Calculated properties

rhombohedral SrGeO3 (R-3); r2SCAN shifted to the HSE06 gap; photon energy at which the direct absorption coefficient reaches 1 μm⁻¹: 5.86 eV; computed E_onset − Eg: 0.57 eV; photon energy at which the direct absorption coefficient reaches 10 μm⁻¹: 6.23 eV; absorption coefficient at 589 nm from direct transitions: 0.00 per μm; theoretical maximum power conversion efficiency of a 0.5 μm thick solar cell from direct absorption: 0.0 %
rhombohedral RbAtF2 (R-3m); r2SCAN shifted to the HSE06 gap; photon energy at which the direct absorption coefficient reaches 1 μm⁻¹: 5.01 eV; computed E_onset − Eg: 2.26 eV; photon energy at which the direct absorption coefficient reaches 10 μm⁻¹: 5.71 eV; absorption coefficient at 589 nm from direct transitions: 0.00 per μm; theoretical maximum power conversion efficiency of a 0.5 μm thick solar cell from direct absorption: 0.4 %
monoclinic ZnFe2F6 (P2_1/c); r2SCAN+U shifted to the HSE06 gap; photon energy at which the direct absorption coefficient reaches 1 μm⁻¹: 5.98 eV; computed E_onset − Eg: 2.69 eV; photon energy at which the direct absorption coefficient reaches 10 μm⁻¹: 6.43 eV; absorption coefficient at 589 nm from direct transitions: 0.00 per μm; theoretical maximum power conversion efficiency of a 0.5 μm thick solar cell from direct absorption: 0.0 %
orthorhombic ZnNi2TeO6 (Pnnm); r2SCAN+U shifted to the HSE06 gap; photon energy at which the direct absorption coefficient reaches 1 μm⁻¹: 3.51 eV; computed E_onset − Eg: 0.40 eV; photon energy at which the direct absorption coefficient reaches 10 μm⁻¹: 4.73 eV; absorption coefficient at 589 nm from direct transitions: 0.00 per μm; theoretical maximum power conversion efficiency of a 0.5 μm thick solar cell from direct absorption: 1.3 %